DFT results

PBE0-D3(BJ)//ωB97X-D3(BJ) gives gas-phase negative ion formation via e⁻ + OCH2CF3 → CF3CH2⁻ + O (parent molecule: 2,2,2-trifluoroethoxyl radical) (remark: not checked against measurements) a reaction threshold energy from thermochemistry at 0 K of 2.60 eV.
rev-vdW-DF2 predicts that solid-phase Ti(C5H5)2Cl2 (molecular crystal, space group P-1, Z = 4 in the primitive cell, hypothetical structure based on the Zr analogue) (remark: this method missed its lab check on differences between like compounds) has a ΔZPE of sublimation of -2.7 kJ mol⁻¹.
HSE06-D3(BJ)//r2SCAN+rVV10 predicts that the reaction SnCl4 → SnCl3* + Cl* on dehydrated amorphous SiO2 with 1.4 free OH groups per nm² and strained, exposed Si atoms (1.45 nm² supercell) (remark: not checked against measurements; one patch of a glass that a learned potential made; the slab has a lower form) has a reaction energy with the products still adsorbed, referenced to the separated reactants of -1.40 eV.
LC-ωPBE-D3(BJ)/SMD//B3LYP-D4 gives aqueous Ti-O scission with the HF/H3O⁺ pair as the etchant (TiF3-OTi(OH)3 cluster for TiO2) (3 extra explicit H2O, [preassociated etchant] = 1 M, via initial coordination of the entering group to the metal) (remark: this method missed its lab check; the change with temperature is unreliable; the metal has fewer neighbors than in many solids, so may react far more easily than its film; the metal may hold too few waters; ωB97M-V's barriers on metals are below measured ones; forms with a further bridge, which can be much lower, were left out) a log10 of the Eyring rate constant per bond (s⁻¹) at 80 °C and 1 M preassociated etchant of 7.9.
PBEsol predicts that polar orthorhombic ZrO2 with Ti substituting for 12.5% of the cations ((111) layer biaxially strained by 0%, one Zr28Ti4O64 quasirandom cell, no configurational averaging) (remark: not checked against measurements) has a tr(ε^S)/3 (static, relative) of 32.0, a through-thickness static dielectric constant at fixed strain of 30.4, a mean optical dielectric constant of 5.77, a long-axis (a) static dielectric constant, strain-clamped of 25.6, a static dielectric constant along b at fixed strain of 34.9 and a static dielectric tensor component ε_33 at fixed strain, with 3 along the polar axis c of 35.3.
ωB97M-V/SMD//B3LYP-D4 gives SiGe cluster model Si(GeH3)(SiH3)(OH)-H undergoing Si-H oxidation by aqueous HO2⁻ (1 M etchant, +3 explicit H2O, multi-step oxidation) (remark: this method missed its lab check) a relative Gibbs energy of the pre-reactive complex (25 °C, separated reactants as zero) of -12.3 kJ mol⁻¹, a ΔG of TS1 for Si-O bond formation at 25 °C with respect to the separate reactants of 16.1 kJ mol⁻¹, a Gibbs free energy of the intermediate (adduct) relative to the separated reactants at 25 °C of -5.7 kJ mol⁻¹, a second transition-state free energy at 25 °C for oxygen–hydrogen bond formation with hydrogen transfer and cleavage of the Si–H and O–O bonds, referenced to infinitely separated reactants of 51.5 kJ mol⁻¹ and a ΔG(separated reactants → product complex) at 25 °C of -448.3 kJ mol⁻¹.
LAK + Landauer transport predicts that the asymmetric 26.5° grain boundary (7 -12 4)/(-13 -6 2) (Σ19) in bcc Mo (remark: the same calculation in r2SCAN missed its lab check) has an ASR (area-specific resistance) of 1.00 fΩ m², a ⟨R⟩ for electrons impinging from the (7 -12 4) grain of 53.4 %, a ⟨R⟩ for electrons impinging from the (-13 -6 2) grain of 54.1 % and an area-normalised Landauer conductance, G/A of 0.5376 ×10¹⁵ S/m².
PBEsol predicts that polar orthorhombic (Pca21) Hf0.5Zr0.5O2 with Er on 6.25% of the cation sites and compensating vacancies on 1.56% of the O sites (stress-free, one quasi-random Hf15Zr15Er2O63 cell, single domain, axis 1 the long one and 3 along the polarization as counted from fluorite) (remark: not checked against measurements) has an elastic tensor component C11 of 362 GPa, an elastic tensor component C22 of 372 GPa, an elastic tensor component C33 of 368 GPa, an elastic tensor component C23 of 126 GPa, an elastic tensor component C13 of 116 GPa and an elastic tensor component C12 of 147 GPa.
r2SCAN molecular dynamics gives one impact of a neutral 5 eV H atom on bare (0001) face of Ru (arriving at 90° to the surface plane, directed at a point 0.1 Å from the highest ruthenium atom, line of approach 0.10 Å from top Ru and 1.48 Å from Ru 2.0 Å down from the top, target at 0 K, depths beneath the host's outermost atom, negative toward the vacuum) (remark: one trajectory, not a mean; leaves out the loss to the electrons, which may be larger) a projectile depth after 0.3 fs of -2.81 Å, a projectile depth after 2.2 fs of -2.17 Å, a projectile depth after 3.9 fs of -1.54 Å, a projectile depth after 5.8 fs of -1.01 Å, a projectile depth after 6.7 fs of -1.11 Å and a projectile depth after 8.5 fs of -1.75 Å.
PBE0-D3(BJ) gives the gas-phase reaction MnCp2 + H2O → MnCp(OH) + CpH (remark: a ground state's spin is unsure) an imaginary frequency of the transition state (absolute value) of 893 1/cm, a d_TS(O-H), breaking bond of 1.378 Å, a d_TS(Mn-C), breaking bond of 3.200 Å, a R_TS(C-H) for bond formation of 1.292 Å and a R_TS(Mn-O) for bond formation of 1.971 Å.
transition-state theory on r2SCAN+rVV10 predicts that one CH4 molecule in hydrogenated amorphous silicon nitride (SiN:H) with 20% H (modelled as Si44N62H26) (at one cell's bottleneck, in a ring of 6 Si and 6 N atoms, centred 1.77 Å from the nearest atom of the undisturbed glass, closest contact H to H 1.62 Å) (remark: not checked against measurements; the glass is a bond-switching model; uncertain by an order of magnitude or more; a real film may be far more permeable) has a log10 permeability coefficient (mol m⁻¹ s⁻¹ Pa⁻¹) for that cell at 25 °C, dilute gas of -82.2, a log10 permeability coefficient (mol m⁻¹ s⁻¹ Pa⁻¹) for that cell at 200 °C, dilute gas of -57.7 and a log10 permeability coefficient (mol m⁻¹ s⁻¹ Pa⁻¹) for that cell at 400 °C, dilute gas of -45.3.
CCSD(T)//ωB97X-D3(BJ) gives the gas-phase dissociative ionization e⁻ + NbO(OMe)2 → Nb(OMe)2⁺ + O + 2 e⁻ (remark: not checked against measurements; some of this molecule's thresholds have a large triples correction) a reaction threshold energy from thermochemistry at 0 K of 14.10 eV.
PBE0-D3(BJ)/SMD//B3LYP-D4 predicts that Ge–O bond scission by HCl in water for GeH(GeH3)2–OH (a cluster model of Ge) (with 3 extra water molecules treated explicitly, 1 mol L⁻¹ preassembled etchant, via an associative pathway) (remark: this method missed its lab check) has a relative Gibbs energy of the pre-reactive complex (25 °C, separated reactants as zero) of 4.3 kJ mol⁻¹, a free energy of TS1 with respect to the isolated reactants at 25 °C (Ge–Cl formation with 2 H transfers) of 22.1 kJ mol⁻¹, a Gibbs free energy of the intermediate (adduct) relative to the separated reactants at 25 °C of -2.3 kJ mol⁻¹ and a ΔG(separated reactants → product complex) at 25 °C of -5.1 kJ mol⁻¹.
optB88-vdW//rev-vdW-DF2 gives MoN(CO)2 adsorbed on Mo/N-terminated β-Mo2N(001) (remark: the same calculation in rev-vdW-DF2 missed its lab check; some starts fell apart, so it may be short-lived) an E_f [Mo(s)/CH4(g)/H2O(g)/NH3(g)/H2(g) references] of 2.31 eV.
HISS predicts that the point defect S_O in monoclinic zirconium oxide in P2_1/c (oxygen site having 3 zirconium neighbours, mean distance 2.09 Å, excess of spin-up over spin-down worth 1 μB at charge +3 and 0 μB at charge +2, charge +2 relaxed to a metastable form) (remark: it has rearranged away from the named sites; one charge is never the lowest (negative U); the host also self-traps holes; such values missed their lab check) has a vertical photoluminescence energy for hole capture at charge +2 of 0.37 eV and a vertical optical ionization energy, hole to the valence band, initial charge state +3 of 2.68 eV.
HSE06 gives an O vacancy in amorphous InGaZnO4 (168-atom sample no. 1) (remark: a learned potential made the glass; not checked against measurements; the RPA puts such levels lower in energy) an E_c − E(+2/0), lowest-energy site for each charge state of -0.12 eV.
HSE06 on r2SCAN+rVV10 geometries predicts that polar orthorhombic Hf0.5Zr0.5O2 with Ti substituting for 6.25% of the cations ((111)-oriented film at -1% epitaxial strain, biaxial, one Hf15Zr15Ti2O64 special quasirandom structure, uniform switching through the Pbcm phase, oxygen ions passing through the cation planes) has a theoretical band gap (at the transition state) of 4.77 eV.
HSE06 on r2SCAN geometries gives an O vacancy (charge +1) in amorphous In-Ga-Zn-O (In:Ga:Zn = 2:1:1) (remark: not checked against measurements; a learned potential made the glass; such forms are almost never the stable ones; some sites may ionize in a larger cell) a second-moment width √M_2 of the whole EPR spectrum from In, Ga and H hyperfine couplings (mean value for 24 sites) of 223.9 mT, a minimum standard deviation of the full EPR spectrum due to In, Ga and H hyperfine coupling among 24 sites of 61.9 mT, an rms width of the whole ESR spectrum from In, Ga and H hyperfine splittings (largest of 24 sites) of 443.8 mT and a 1σ spread among 24 sites in the standard deviation of the whole electron spin resonance pattern due to indium, gallium and hydrogen hyperfine splittings of 122.2 mT.
LAK on r2SCAN geometries gives a Zn atom (bonded to 5 O; to 4 O without the defect; 2.73 Å from the defect) at interstitial H (charge +1; as a hydroxyl; nearest metals Zn at 2.4 Å, Zn at 2.5 Å, Zn at 2.6 Å, Zn at 2.6 Å and Zn at 2.7 Å) in amorphous oxide of In and Zn in the atomic ratio 1:5 (remark: such values missed their lab check; a learned potential made the glass; includes a lasting rearrangement of the glass) a C_Q(⁶⁷Zn) of 14.4 MHz.
PBEsol (partly with r2SCAN force constants) + T-matrix and Boltzmann transport predicts that the point defect Cr_Be in wurtzite beryllium monoxide (within the relaxation time approximation at 300 K, 1 × 10^20 defects per cm^3, each with charge -1 and 5 unpaired electrons, no scattering by free carriers) (remark: the same calculation in r2SCAN missed its lab check on dopants that give free carriers; the defect's scattering is probably a little low; leaves out scattering by the defect's spin or reorientation) has a cut-off frequency below which phonon modes account for 50% of the lattice heat conduction of 8.8 THz and a phonon mean free path Λ corresponding to a normalized cumulative thermal conductivity of 50% of 45 nm.
LAK on r2SCAN geometries predicts that a Ga atom (neighbours O at 1.87, 1.89, 1.92, 1.94 and 2.06 Å; nearest metal Ga at 2.89 Å; 4.52 Å from the defect) at an O vacancy (charge +1; the missing O was bonded to 2 Ga; nearest metals Ga at 1.9 Å, Ga at 2.9 Å, Ga at 3.1 Å, Ga at 3.4 Å and Ga at 3.5 Å) in Ga2O3 in the amorphous state (remark: not checked against measurements; a learned potential made the glass; the isotropic part lacks core polarization; this form is never the stable one in HSE06) has a ⁶⁹Ga isotropic hyperfine coupling constant of 32.4 MHz, a ⁶⁹Ga principal hyperfine coupling (smallest in magnitude) of 31.1 MHz, a ⁶⁹Ga hyperfine principal value (intermediate in magnitude) of 31.5 MHz and a largest-magnitude ⁶⁹Ga A-tensor principal component of 34.4 MHz.
ωB97M-V with measured sublimation enthalpies and rev-vdW-DF2's formation energy of the solid gives the reaction Pt(PF3)4(g) + 1/3 Si3H8(g) → PtSi(s) + 4 PF3(g) + 4/3 H2(g), per Pt(PF3)4 consumed (remark: this method missed its lab check) a ΔH_298K for the reaction of -0.17 eV.
r2SCAN predicts that grain-boundary Mn in fcc Rh, S11 (113)[1-10] symmetric tilt boundary (Rh-site substitution at the loosest site, GB area per solute 0.84 nm²) (remark: this method missed its lab check) has an energy change on moving the solute from a substitutional site in bulk Rh to the segregation site of -0.05 eV.
TASK gives a Si vacancy near the HfO2/Si(001) interface (Si side of interface 1 (upper Si(001) face adjoining HfO2), depth 8.5 Å, site with 4 Si neighbors) (remark: one site in one model; the same calculation in HSE06 missed its lab check) a Hubbard U of the defect level, U_eff, with q = +1 as the middle charge state of 0.38 eV.
optB88-vdW//rev-vdW-DF2 gives a layer of atomic chlorine adsorbed on the silicon-terminated (10-11) face of hexagonal MoSi2 (surface cell area 1.07 nm²) (remark: not checked against measurements; the surface itself rearranges) an adlayer formation energy per adsorbate at 5.6/nm², with gas-phase Cl2 as the reference state of -2.01 eV, an adlayer formation energy per adsorbate at 7.5/nm², with gas-phase Cl2 as the reference state of -1.94 eV and an adlayer formation energy per adsorbate at 9.4/nm², with gas-phase Cl2 as the reference state of -1.80 eV.
r2SCAN+rVV10 gives a zero-bias MIM junction of FE Hf0.5Zr0.5O2(001) (Pca2_1) with Pt(110) on both sides (8 cation planes thick, ordered alloy, fcc Pt strained to fit the film, abrupt single-domain model, polarization counted from cubic fluorite, polarized from bottom to top, with one O vacancy in the outermost layer at the top interface, one per 79 Å², neutral cell, planes counted from the interface that the polarization points away from) (remark: not checked against measurements; the electrode is strained by up to 5.7%; an electrode reconstructed) a DOS at the Fermi level in cation layer 1 of 0.033 per eV per cation, a DOS at the Fermi level in cation layer 2 of 0.0029 per eV per cation, a DOS at the Fermi level in cation layer 3 of 0.00017 per eV per cation, a DOS at the Fermi level in cation layer 4 of 1.3e-05 per eV per cation, a DOS at the Fermi level in cation layer 5 of 2.1e-05 per eV per cation and a DOS at the Fermi level in cation layer 6 of 0.00028 per eV per cation.
r2SCAN+rVV10 gives Hf0.5Zr0.5O2 in the tetragonal P42/nmc phase (in-plane lattice fixed to the polar phase's (011) plane at -1% biaxial strain, most stable orientation of this phase, one Hf16Zr16O64 special quasirandom structure) (remark: not checked against measurements) a shortest lattice parameter of the pseudocubic cell of 5.052 Å, an intermediate edge length of the pseudocubic cell of 5.052 Å and a largest pseudocubic lattice parameter of 5.198 Å.
HSE06 gives orthorhombic K6ZnBi5 in Pmmn (r2SCAN cell and atomic positions, with b > c > a) (remark: without dispersion, so weakly bound layers or chains may lie too far apart; its Fermi surface is small, so slight doping could change this greatly) a specific Sharvin conductance, (001) plane of 0.00393 ×10¹⁵ S/m², a specific Sharvin conductance, (100) plane of 0.0892 ×10¹⁵ S/m², a specific Sharvin conductance, (010) plane of 0.00627 ×10¹⁵ S/m², a specific Sharvin conductance, (110) plane of 0.0839 ×10¹⁵ S/m², a specific Sharvin conductance, (101) plane of 0.0805 ×10¹⁵ S/m² and a specific Sharvin conductance, (011) plane of 0.00541 ×10¹⁵ S/m².
r2SCAN+rVV10 gives SiMe3(OMe) adsorbed on bare RuO2(110) (0.85 intact molecules per nm²) (remark: the slab's magnetism is unchecked; the slab's magnetism is probably much exaggerated; at best metastable, as a reacted form is lower in r2SCAN+rVV10) a surface distortion energy of 0.12 eV, a ΔE_def of the adsorbate of 0.24 eV, a ΔE_int of the deformed adsorbate and slab of -2.39 eV and a nonlocal dispersion contribution to the adsorption energy of -0.63 eV.
HSE06 (relaxed in HSE06) gives the N-for-O substitution in amorphous Ga-Zn oxide with 2 Ga to every 1 Zn (in place of an O atom that had two Ga neighbors at 1.83 and 1.94 Å and one Zn neighbor at 2.09 Å) (remark: a learned potential made the glass; not checked against measurements, and a related check on crystals missed; one site in one model; includes a lasting rearrangement of the glass) an E_c − ε(+/0) of 1.75 eV, an ε(+/−) − E_v of 1.75 eV and an ε(+/0) − E_v of 1.58 eV.
B2GP-PLYP-D3(BJ)//ωB97X-D3(BJ) predicts that gaseous SnMe2(NMe2) (name: (dimethylamido)dimethyltin) (remark: not checked against measurements) has a first vertical ionization energy of 6.62 eV, an adiabatic ionization potential of 5.94 eV, a vertical electron affinity (VEA) of 1.05 eV, an adiabatic electron affinity of 1.68 eV and an anion vertical electron detachment energy (VEDE) of 2.34 eV.
PBE0-D3(BJ) predicts that the gas-phase reaction Ti(SiCl3)Cl3 → TiCl3 + SiCl3 (remark: not checked against measurements) has a bond dissociation energy at 298 K (as an enthalpy) of 161.9 kJ mol⁻¹ and a molar reaction entropy Δ_rS_m at 298 K and 1 bar of 182 J/(mol K).